Computed values

Calculations on CdPt2Ca2 (space group Immm) ((011) top surface, current along [100], single crystal with fully diffuse surfaces) with r²SCAN + a Boltzmann size-effect model (remark: not checked against measurements; its bulk resistivity comes from a calculation that missed its lab check) yield a ρ_film (5 nm, 295 K) of 19.2 μΩ cm, a ρ_film (10 nm, 295 K) of 13.9 μΩ cm and a ρ_film (20 nm, 295 K) of 11.2 μΩ cm.

Calculations on a Cl–N defect pair (Cl_{C}–N_{i}) in 4H-SiC (4H polytype, charge -1, spin 1/2, on the hexagonal site of C, about Cs symmetry, nucleus: C with 4 Si at 1.83 to 1.90 Å, 1.9 Å from the atom with the most spin, mean of 3 alike) with r²SCAN on HSE06 geometries yield an atomic spin population (Voronoi partitioning) of 0.057 electrons.

Calculations on a free-standing (011) film of 12 cation layers cut from polar orthorhombic (Pca21) ZrO2 (polar axis c, bare) with LDA on r²SCAN+rVV10 geometries (remark: not checked against measurements) yield an energy of the parent bulk crystal relative to the bulk monoclinic (P21/c) phase of 40.1 meV per cation.

With hybrid DFT (HSE06), we obtain for a Co atom occupying a Hf lattice site (Co_{Hf}) in hafnon (HfSiO4) (charge -2, spin 3/2, about Cs symmetry, nucleus: O with 1 Si at 1.60 Å and 1 Hf at 2.04 Å, 2.39 Å from the atom with the most spin) a p-projected spin magnetization within the atom's PAW sphere of 0.018 electrons.

With transition-state theory on RPBE with rev-vdW-DF2's prefactor, we obtain for O/RuAl(110) (single adatom, bare surface) (remark: the same calculation in r2SCAN+rVV10 missed its lab check on barriers) a hopping rate per path in the easiest direction at 25 °C of 430 s⁻¹, a hopping rate per path in the easiest direction at 100 °C of 51000 s⁻¹, a hopping rate per path in the easiest direction at 250 °C of 1.2e+07 s⁻¹ and a hopping rate per path in the easiest direction at 400 °C of 2.4e+08 s⁻¹.

With BEEF-vdW on rev-vdW-DF2 geometries, we obtain for an ordered monolayer of the carboxylic acid C12H24O3 (R-COOH → RCOO* + ½ H2, R = 11-hydroxyundecyl) on bare Ni(111) (3.85 molecules per nm², 1 per cell) (remark: not checked against measurements; uncertain by about 0.2 μB) a coating-induced spin moment change of the ferromagnetic slab of 0.1 μB per molecule.

Calculations on a freestanding 1.69 nm thick membrane with (110) surface orientation, made of ScAl2 (space group Fd-3m) (13 atomic layers, both faces Al-terminated, 300 K, current along [1-10]) with PBEsol on rescaled r²SCAN geometries (remark: not checked against measurements) yield a ballistic conductance per unit width G/W of 9.32 G₀/nm, a specific ballistic conductance Gb/A of 0.428 ×10¹⁵ S/m², an area-normalized ballistic conductance relative to bulk of 0.786 and a (σ/τ)/(σ/τ)_bulk at equal constant τ of 0.625.

With RPBE//rev-vdW-DF2, we obtain for Ru(acac)3* ⟶ Ru(CH3C(O)CHC(CH2)O)(acac)2* + H* over Ru(0001) at a precoverage of 3.1 C2H5 nm⁻² (1.59 nm² cell, acac: acetylacetonate) a ΔEa,app (covered − clean), with gas-phase reference states of 1.31 eV.

With BEEF-vdW on rescaled rev-vdW-DF2 geometries, we obtain for stepped Rh(211) carrying a layer of F atoms (5.6 F atoms/nm²) (remark: the same calculation in rev-vdW-DF2 missed its lab check on pure metals) a mean E_ads per F from HF(g) with release of ½ H2(g), negative for exothermic adsorption of -0.15 eV.

With DFT (r2SCAN), we obtain for GaP (space group F-43m) (in shear on (111) along [1-10], other stresses relaxed) a Ga-P bond length (most elongated bond of this type) under a shear strain of 0% of 2.361 angstrom, a Ga-P bond length (most elongated bond of this type) under a shear strain of 1.4% of 2.361 angstrom, a Ga-P bond length (most elongated bond of this type) under a shear strain of 3.5% of 2.362 angstrom, a Ga-P bond length (most elongated bond of this type) under a shear strain of 7% of 2.366 angstrom, a Ga-P bond length (most elongated bond of this type) under a shear strain of 10.5% of 2.372 angstrom and a Ga-P bond length (most elongated bond of this type) under a shear strain of 14% of 2.381 angstrom.

Calculations on atomic H adsorbed on Al/Sc-terminated Al3Sc(111) precovered with 2.5 (MeCp) per nm² (2.03 nm² cell) with RPBE//rev-vdW-DF2 (remark: the same calculation in rev-vdW-DF2 missed its lab check on clean surfaces; the surface itself rearranges; may include a further rebuilding of the surface) yield a formation energy relative to H2(g) of -0.23 eV.

With DFT (r2SCAN), we obtain for an O atom (bonded to 3 Ga at 1.86 to 1.93 Å) (the 3rd highest in coupling of 3 such) in glassy Ga2O3 (defect-free, quenched sample 5) (remark: such values missed their lab check; a learned potential made the glass) an oxygen-17 quadrupolar coupling C_Q of 4.67 MHz and a ηQ of 0.39.

With RPBE, we obtain for IrSi (space group Pnma) (MnP-type structure, axes b < a < c, in tension along [001], other stresses relaxed) a true tensile stress at 1% strain of 1.74 GPa, a true tensile stress at 2.5% strain of 4.55 GPa, a true tensile stress at 5% strain of 8.98 GPa, a true tensile stress at 7.5% strain of 13.2 GPa, a true tensile stress at 10% strain of 16.8 GPa and a true tensile stress at 12.5% strain of 19.9 GPa.

With ωB97M-V/C-PCM//B3LYP-D4, we obtain for the aqueous cleavage of the V-O bond of VO(OH)2-OVO(OH)2 (a cluster model of V2O5) by HF (3 further explicit waters, etchant at 1 mol/L, a path on which the metal first binds the new group) (remark: this method missed its lab check; the metal has fewer neighbors than in many solids, so may react far more easily than its film; the metal may hold too few waters; ωB97M-V's barriers on metals are below measured ones; forms with a further bridge, which can be much lower, were left out) a base-10 logarithm of the per-bond Eyring rate in s⁻¹ at 25 °C and an etchant concentration of 1 mol L⁻¹ of 0.9.

With hybrid DFT (HSE06), we obtain for a F–vacancy defect pair (F_{O}–Vac_{Zr}) in zircon (ZrSiO4) (charge 0, spin 1/2, about C1 symmetry, nucleus: Zr with 8 O at 1.98 to 2.41 Å, 2.41 Å from the atom with the most spin) (remark: this charge is never the stable one) a quadrupolar coupling constant of ⁹¹Zr of -47.7 MHz, a quadrupolar asymmetry parameter ηQ of 0.53, an atomic spin population (Voronoi partitioning) of -0.008 electrons, a s-projected spin magnetization within the atom's PAW sphere of -0.001 electrons and a Nd↑ − Nd↓ in the atom's PAW sphere of -0.005 electrons.

Calculations on the reaction Ir(MeCp)(cod)* → Ir(cyclo[CH2CH2CHCHCH2CHCHCH])(MeCp)* + H* on Ir(100) (cod: 1,5-cyclooctadiene) with harmonic transition-state theory on r²SCAN+rVV10//rev-vdW-DF2 (remark: the same calculation in rev-vdW-DF2 missed its lab check on barriers) yield a log₁₀ of the forward rate constant kf (s⁻¹) at 200 °C of 8.0, a log₁₀ of the forward rate constant kf (s⁻¹) at 300 °C of 8.9, a log₁₀ of the forward rate constant kf (s⁻¹) at 400 °C of 9.5 and a log10 of the reactive sticking coefficient at 300 °C of 0.0.

Calculations on Re on Al's site in TiAl3 (space group I4/mmm) (the lowest of the inequivalent sites) with RPBE on r²SCAN geometries (remark: not checked against measurements) yield a defect formation energy of dissolved Re, chemical potentials fixed by bulk Re and bulk Al of 0.90 eV.

With DLPNO-CCSD(T)/CBS//B3LYP-D4 plus ωB97M-V/SMD solvation, we obtain for Si–O bond scission by water in the aqueous phase for silicon oxynitride modeled as the Si(NH2)2(OH)-OSiH3 cluster (3 further explicit waters, in pure water, a second alternative to the lowest path found, associative path) (remark: this method missed its lab check) an activation free energy at 25 °C (largest rise from the reactants or any earlier minimum) of 75.9 kJ/mol.

With hybrid DFT (HSE06), we obtain for Hf on Y's site next to interstitial O in cubic Y2O3 (space group Ia-3) (charge 0, spin 1/2, on the Y site with 6 O at a mean 2.28 Å, about C1 symmetry) (remark: this charge is never the stable one) an integrated spin density summed over all Hf sites of -0.01 electrons, an integrated spin density summed over all O sites of 1.01 electrons and an integrated spin density summed over all Y sites of 0.00 electrons.

Calculations on gaseous NbO(OH)(OiPr)2 (name: hydroxodiisopropoxooxoniobium) with ωB97M-V//ωB97X-D3(BJ) yield an O 2p contribution to the hole orbital after ionisation without geometry relaxation of 73 %, a C 2p contribution to the hole orbital after ionisation without geometry relaxation of 18 %, a H 1s contribution to the hole orbital after ionisation without geometry relaxation of 5 % and a r_rms (ionized orbital, vertical ionization) of 2.4 angstrom.

With r²SCAN with HSE06 band edges, we obtain for Pt in an interstitial position (Pt_{i}) in Al7BN8 (space group Cm) (an ordered alloy, in the growth that favours it most, with chemical potentials relative to the elements of -0.25 eV for Pt) (remark: a lower state may be missing; the host itself is unstable; the chemical potentials are unsure; not checked against measurements) a ΔEf(q = +2) with the Fermi energy at the VBM of 1.23 eV, a ΔEf(q = +1) with the Fermi energy at the VBM of 2.19 eV, a ΔEf(q = 0) with the Fermi energy at the VBM of 3.68 eV, a ΔEf(q = -1) with the Fermi energy at the VBM of 8.39 eV, a ΔEf(q = -2) with the Fermi energy at the VBM of 12.92 eV and a ΔEf(q = -3) with the Fermi energy at the VBM of 18.32 eV.

Calculations on O in an interstitial site at the Σ5 (210)[001] symmetric tilt grain boundary of fcc Cu (one O atom per 0.14 nm² of boundary, pulled along its normal at 0 K with the lateral lattice held, 30-site bicrystal 3.6 Å across at its narrowest with boundaries 12 Å apart, strain counted from the clean bicrystal's length, tension positive) with RPBE (remark: not fully relaxed; a rearranged structure's, as it has already given way in part) yield a normal stress at 28.5% elongation of 6.7 GPa and a normal stress at 30% elongation of 6.0 GPa.

Calculations on a free-standing (110) slab of monoclinic (P21/c) Hf0.5Zr0.5O2 with 8 cation layers (Hf and Zr in alternate planes, with 1 × (O replaced by 2 Cl) on each face per 38 Å² cell) with r²SCAN+rVV10 (remark: not checked against measurements; the k-mesh can miss a band edge) yield an EA (bulk band edge, higher-vacuum-level surface) of 4.58 eV and an electron affinity from the bulk CBM at the surface with the lower vacuum level of 4.43 eV.

With HSE06 (partly with r²SCAN force constants) + T-matrix and Boltzmann transport, we obtain for Ta in an interstitial position (Ta_{i}) in ZB GaAs (charge +2, 3 unpaired electrons, no free-carrier scattering, 1e20 defects/cm³, 300 K, relaxation-time approximation) (remark: the same calculation in r2SCAN missed its lab check on dopants that give free carriers; the defect's scattering is probably a little low; leaves out scattering by the defect's spin or reorientation) a ν at 50% cumulative κL of 1.4 THz and a Λph at 50% cumulative κph of 180 nm.